{"compound": "TiSiO₄ (titanium orthosilicate)", "space_group": "#13", "method": "rVV10", "calculated electronic band gap [eV]": 2.51}